Ca on Zr's site next to Cl on O's site in monoclinic ZrO2 [P21/c] (charge 0, spin 1/2, on the O site with 3 Zr at a mean 2.09 Å, about C1 symmetry, nucleus: Zr with 6 O at 2.06 to 2.19 Å and 1 Cl at 2.48 Å, 4.42 Å from the atom with the most spin) was studied in HSE06 (remark: this charge is never the stable one; the isotropic part is numerically unsure by about 3 MHz; the isotropic part lacks core polarization), where its ⁹¹Zr principal hyperfine coupling constant of smallest magnitude equals -1.18 MHz, its intermediate-magnitude principal value of the ⁹¹Zr hyperfine tensor equals -1.24 MHz and its ⁹¹Zr principal hyperfine coupling constant of largest magnitude equals -3.21 MHz.